Calculated properties

| compound | system | functional | remark | result |
|---|---|---|---|---|
| Si–Si bond cleavage in the silicon cluster model Si(SiH₃)(OH)₂-SiH₃ by aqueous HO₂⁻ with the O–O bond left intact | associative pathway, 3 additional explicit waters, etchant concentration 1 mol/L | ωB97M-V/C-PCM//B3LYP-D4 | this method missed its lab check | overall free-energy barrier ΔG‡ (25 °C, largest climb from the reactants or any earlier minimum) 28.4 kJ/mol; log10 of the reaction rate per bond in 1/s from the Eyring equation at 25 °C with 1 M etchant 7.8 |
| aqueous cleavage of the Ge-O bond of GeH2(GeH3)-OH (a cluster model of germanium) by H2O2 (keeping its O-O bond) | associative pathway, 3 additional explicit waters, etchant concentration 1 mol/L | ωB97M-V/C-PCM//B3LYP-D4 | this method missed its lab check | overall free-energy barrier ΔG‡ (25 °C, largest climb from the reactants or any earlier minimum) 104.2 kJ/mol; log10 of the reaction rate per bond in 1/s from the Eyring equation at 25 °C with 1 M etchant -5.5 |
| the aqueous cleavage of the Si-O bond of Si(CH3)3-OSi(OH)3 (a cluster model of a silylated oxide or low-k film) by water | 3 further explicit waters, in pure water, direct path with no adduct | r²SCAN-D4/SMD//B3LYP-D4 | this method missed its lab check | overall free-energy barrier ΔG‡ (25 °C, largest climb from the reactants or any earlier minimum) 146.2 kJ/mol; log10 of the pseudo-first-order Eyring rate constant per bond in s⁻¹ at 25 °C in pure water -12.8 |
| aqueous Si-C bond breaking with water as the reactant (Si(OH)₃-C(SiH₃)₃ cluster for SiC or SiCO) | alternative associative route rather than the lowest found, in neat water with 3 additional explicit waters | r²SCAN-D4/SMD//B3LYP-D4 | this method missed its lab check | overall free-energy barrier ΔG‡ (25 °C, largest climb from the reactants or any earlier minimum) 110.1 kJ/mol |
| the aqueous cleavage of the B-O bond of B(OH)2-OSi(OH)3 (a cluster model of borosilicate glass) by water | 3 further explicit waters, in pure water, an alternative to the lowest path found, associative path | DLPNO-CCSD(T)/CBS//B3LYP-D4 plus ωB97M-V/SMD solvation | this method missed its lab check | overall free-energy barrier ΔG‡ (25 °C, largest climb from the reactants or any earlier minimum) 63.9 kJ/mol |
| rupture of the silicon–silicon bond in a Si(SiH₃)(OH)₂-SiH₃ cluster representing silicon by HF together with acetic acid in aqueous medium | 3 extra explicit H2O, [preassociated etchant] = 1 M, associative mechanism | ωB97M-V/SMD//B3LYP-D4 | this method missed its lab check | overall free-energy barrier ΔG‡ (25 °C, largest climb from the reactants or any earlier minimum) 66.8 kJ/mol; base-10 logarithm of the per-bond Eyring rate in s⁻¹ at 25 °C and a pre-associated etchant concentration of 1 mol L⁻¹ 1.1 |
| aqueous cleavage of the Hf-O bond of Hf(OH)3-OTi(OH)3 (a cluster model of doped or mixed HfO2) by acid hydrolysis with H3O⁺ | with 3 extra water molecules treated explicitly, 1 mol L⁻¹ etchant, via hydrolysis | ωB97M-V/SMD//B3LYP-D4 | this method missed its lab check; the metal has fewer neighbors than in many solids, so may react far more easily than its film; the metal may hold too few waters; ωB97M-V's barriers on metals are below measured ones; forms with a further bridge, which can be much lower, were left out | overall free-energy barrier ΔG‡ (25 °C, largest climb from the reactants or any earlier minimum) 75.7 kJ/mol; log10 of the reaction rate per bond in 1/s from the Eyring equation at 25 °C with 1 M etchant -0.5 |
| H₂O₂-mediated oxidation of the Si–Si bond of SiH(GeH₃)(SiH₃)-SiH₃ (a molecular model of SiGe) in water | alternative to the lowest reaction path found, via single-step oxidation, 3 extra explicit waters, c(etchant) = 1 mol/L | ωB97M-V/SMD//B3LYP-D4 | this method missed its lab check | overall free-energy barrier ΔG‡ (25 °C, largest climb from the reactants or any earlier minimum) 142.2 kJ/mol |